r2SCAN predicts that cubic dysprosium monoselenide (space group Fm-3m) has a total magnetic moment per atom of 2.21 μB per atom.

r2SCAN predicts that a palladium-on-rhodium substitution in tetragonal CuPtRhNb (space group I-4m2) (1 in every 8 substituted) has a density of states N(E) averaged over approximately EF ± 0.4 eV of 0.399 states/eV per atom.